Relaxed structures from a DFT study of the gas-phase abstraction Ti(CH3CH(CH3)O)4 + H → Ti(CH3CH(CH2)O)(CH3CH(CH3)O)3 + H2

They can include metastable forms and fragments. Learned potentials proposed many of the starting structures.

The reactants' complex (12 C, 29 H, 4 O and 1 Ti atoms, doublet), relaxed in ωB97X-D3(BJ):
46
pbc="F F F"
Ti 0.809 0.085 -0.269
C 2.323 -2.267 1.656
H 1.26 -2.141 1.924
H 2.804 -2.878 2.437
H 2.38 -2.81 0.701
C 2.999 -0.904 1.535
H 4.066 -1.057 1.29
C 2.898 -0.095 2.824
H 3.382 0.886 2.7
H 3.386 -0.623 3.66
H 1.84 0.068 3.083
O 2.437 -0.167 0.466
C -2.718 0.975 1.164
H -3.004 0 1.591
H -3.409 1.741 1.549
H -2.833 0.924 0.071
C -1.277 1.308 1.534
H -1 2.27 1.062
C -1.069 1.42 3.04
H -0.021 1.671 3.265
H -1.312 0.464 3.529
H -1.713 2.206 3.466
O -0.419 0.302 1.021
C -1.007 -3.029 -0.18
H -1.775 -3.801 -0.343
H -1.381 -2.31 0.567
H -0.108 -3.515 0.226
C -0.683 -2.305 -1.482
H -0.263 -3.032 -2.203
C -1.918 -1.658 -2.102
H -2.679 -2.418 -2.343
H -2.36 -0.936 -1.397
H -1.654 -1.128 -3.03
O 0.315 -1.327 -1.261
C -1.151 2.31 -2.376
H -1.625 1.317 -2.312
H -1.539 2.821 -3.271
H -1.442 2.893 -1.489
C 0.367 2.165 -2.444
H 0.817 3.172 -2.511
C 0.823 1.339 -3.642
H 1.921 1.26 -3.656
H 0.406 0.321 -3.582
H 0.494 1.802 -4.586
O 0.849 1.586 -1.246
H 1.783 3.096 1.363
